{"formula": "amorphous In-Ga-Zn oxide (In:Ga:Zn = 2:3:1)", "case": "O atom (bonded to 2 Ga and 1 Zn; 2.45 Å from the defect) at an O vacancy holding one H (charge -1; as H on metal; the missing O was bonded to 1 In, 2 Ga and 1 Zn; nearest metals In at 1.6 Å, Ga at 2.0 Å, Ga at 2.1 Å, Zn at 2.7 Å and Ga at 3.5 Å)", "xc": "LAK on r2SCAN geometries", "remark": "such values missed their lab check; a learned potential made the glass; it may ionize in a larger cell; metals trap two of the electrons, and in HSE06 such forms are almost never as stable as charge +1", "nuclear quadrupole coupling constant C_Q of ¹⁷O [MHz]": 4.35}
{"formula": "a 5-layer stack of GaS in AbbA CaaC AbbA CaaC AbbA stacking", "case": "sites lettered from the bottom, anions in capitals", "xc": "optB86b-vdW", "remark": "not checked against measurements; this method probably binds layers somewhat too strongly", "interlayer binding energy Eb per interface [meV/Å^2]": 19.28}
{"formula": "MnCl2(10-14)", "case": "reaction Mn(acnac)* + Cl* + Hacnac(g) → Mn(acnac)2* + HCl(g) (acnac = 4-iminopent-2-en-2-olate) at a top Mn atom (originally bonded to 5 Cl), 1.58 nm² cell", "xc": "RPBE//r2SCAN+rVV10", "remark": "not checked against measurements", "energy of reaction for ligand uptake [eV]": 1.23}
{"formula": "amorphous InGaZnO4 with 6.9 OH per nm²", "case": "band of the O-H stretch of weakly hydrogen-bonded OH bonded to Ga and In (one mode per cell) at the reacting site before the step O-H* + O-Si(SiCl3)Cl2* → (O)2Si(SiCl3)Cl* + HCl (earlier: Si2Cl6 binds at O-H and loses Cl as HCl; SiCl3 = trichlorosilyl), 1.2 nm² cell", "xc": "r2SCAN+rVV10", "remark": "such values missed their lab check in r2SCAN+rVV10; one small patch, and a learned potential made the glass", "band position (harmonic approximation) [1/cm]": 3711, "harmonic wavenumber ν̃ of the deuterated analogue (D instead of H) [1/cm]": 2701}
{"formula": "MgAl2O4 spinel", "sg": "Fd-3m", "case": "K on Al's site, with the pure elements as reservoirs", "xc": "rev-vdW-DF2 with HSE06 band edges", "remark": "not converged with the cell's size; not checked against measurements", "defect formation enthalpy with the Fermi energy at midgap [eV]": 8.10, "favored charge state for the Fermi level at the gap center [e]": -2}
{"formula": "sublimation 1/2 Mn2(C7H12N3)2(C5H5)2(s) → MnC12H17N3(g) (C7H12N3 has SMILES C1CN=C2[N-]CCCN2C1)", "case": "molecular crystal in the P-1 structure, primitive cell of 1 formula unit", "xc": "rev-vdW-DF2", "remark": "this method missed its lab check on differences between like compounds; probably too high, as the crystal has no thermal expansion or disorder; the crystal's bond lengths may be wrong, to judge by measurements; a very soft mode may overstate the entropy and pressure", "molar sublimation entropy Δ_subS_m(298 K, 1 bar) [J/(mol K)]": 239}
{"formula": "amine-functionalized monoclinic HfO2(001) bearing 3.8 bridging NH2 and 3.8 bridging OH groups per square nanometer", "case": "F atom (in C5HF6O2; bonded to C; one of 6 alike) of reacted hexafluoroacetylacetone (enol) (split into C5HF6O2 (on Hf) and H (on O)), adsorption density 0.95 nm⁻²", "xc": "HSE06 ΔSCF on r2SCAN+rVV10 geometries", "remark": "its lab check passed, but had no case like this; the surface is metastable, as it has a lower form; other products may be lower", "F 1s core-level binding energy (CLBE, from the surface's pre-adsorption vacuum level, aligned to one measured peak) [eV]": 692.82}
{"formula": "the reaction Rh(CH2CHCH2)(CO)2* → Rh(CH2CHCH2)(CO)* + CO* on Si-terminated MnP-type RhSi(011) (axes b < a < c) precovered with 12.6 H per nm²", "case": "1.58 nm² cell", "xc": "harmonic transition-state theory on r2SCAN+rVV10//rev-vdW-DF2", "remark": "the same calculation in rev-vdW-DF2 missed its lab check on clean surfaces' barriers; the surface itself rearranges; the layer rearranges into a higher form than its reference, and a lower one may exist; no saddle was found on the path; may be too fast, as any rise to the separated fragments isn't counted", "log10 of the probability of reaction per impinging gas molecule at 300 °C, provided the layer does not block it": -2.9}
{"formula": "amorphous La2Si2O7", "case": "reaction Si-O + HF → Si-F + H-O of one molecule with one Si-O bond, at one 1.61 Å bond picked for a low transition state, with the attacked Si bonded to 4 O, and the leaving O to 1 Si and 2 La at angles of 121° and 125° to the bond, with the molecule beside it, before it reacts", "xc": "r2SCAN+rVV10", "remark": "a learned potential made the glass; other bonds change too", "q_Bader(attacked Si) [e]": 3.21, "AIM charge on the departing oxygen atom [e]": -1.53, "q_Bader(F of the molecule) [e]": -0.81, "AIM charge on the hydrogen atom being transferred [e]": 0.70}
{"formula": "single Mg atom adsorbed on monolayer 1T-ZrS2", "xc": "transition-state theory on PBEsol with r2SCAN+rVV10's prefactor", "remark": "the same calculation in r2SCAN+rVV10 missed its lab check on barriers", "single-path hopping rate in the most favourable direction at 25 °C [s⁻¹]": 61, "single-path hopping rate in the most favourable direction at 100 °C [s⁻¹]": 10000, "single-path hopping rate in the most favourable direction at 250 °C [s⁻¹]": 3.3e+06, "single-path hopping rate in the most favourable direction at 400 °C [s⁻¹]": 8.3e+07}
{"formula": "O vacancy near the SiO2/polar-Al0.25Ga0.75N interfaces", "case": "5.9 Å into the amorphous SiO2 from interface 1, the metal face, (0001), of Al0.25Ga0.75N against SiO2, total charge 0, reaction: among the atoms of Si-Si + a free H atom, a step that forms Si-H", "xc": "HISS", "remark": "one path at one site in one model; not checked against measurements", "final-state energy referenced to the neutral site and a free hydrogen atom [eV]": -3.36}
{"formula": "Cu", "sg": "Fm-3m, #225", "case": "Zn_Cu + H_i defect complex, 2.03 Å pair in a 108-site cell, 4 host atoms common to both first shells, H–Cu coordination number 5", "xc": "r2SCAN meta-GGA", "remark": "not checked against measurements", "binding energy of the complex (positive if association is favoured) [eV]": -0.136}
{"formula": "gaseous AlMe2(NHMe)", "case": "name: dimethyl(methylamido)aluminium", "xc": "binary-encounter-Bethe (BEB) theory on G0W0 levels//ωB97X-D3(BJ)", "remark": "not checked against measurements", "electron-impact ionization rate constant (Maxwellian EEDF, Te = 2 eV) [m³/s]": 4.4e-16, "electron-impact ionization rate constant (Maxwellian EEDF, Te = 3 eV) [m³/s]": 3.5e-15, "electron-impact ionization rate constant (Maxwellian EEDF, Te = 5 eV) [m³/s]": 2.2e-14, "electron-impact ionization rate constant (Maxwellian EEDF, Te = 10 eV) [m³/s]": 1.1e-13}
{"formula": "wurtzite Ga0.67Sc0.33N(0001) thin-film capacitor with its top and bottom Au(111) electrodes shorted together", "case": "film: 8 cation layers, single domain, alloy ordering: zigzag minority-cation chains, electrodes: FCC Au strained to film, interfaces: abrupt", "xc": "PBEsol on r2SCAN+rVV10 geometries", "remark": "the same calculation in r2SCAN+rVV10 missed its lab check; includes any change in the interface's bonding", "switching-induced shift of the electron injection barrier (P away from minus toward the electrode) [eV]": 0.49}
{"formula": "GaN", "case": "Mg_Ga-Si_Ga complex, in the q = 0 charge state", "xc": "r2SCAN meta-GGA", "remark": "such values missed their lab check, which had only other elements", "initial-state Ga 2p core-level binding energy shift relative to the pristine crystal, averaged over 2 atoms at 2.7 Å from the defect center (lower value of 2 inequivalent site types at that distance) [eV]": 0.04, "initial-state Ga 2p core-level binding energy shift relative to the pristine crystal, averaged over 2 atoms at 2.7 Å from the defect center (higher value of 2 inequivalent site types at that distance) [eV]": 0.10, "initial-state ΔBE(Ga 2p) vs. defect-free crystal (single atom at r = 3.6 Å from defect center) [eV]": -0.19, "initial-state chemical shift of the Ga 2p binding energy with respect to the defect-free host, averaged over 2 atoms located 4.2 Å from the center of the defect [eV]": 0.24}
{"formula": "atomic chlorine adsorbed on the Si–Ti-terminated (0001) surface of Ti5Si3", "case": "Cl at its most stable site, 2.1 atoms/nm²", "xc": "rev-vdW-DF2", "Δr_max (host atoms) [Å]": 0.13, "elastic strain energy stored in the host lattice [eV]": 0.15}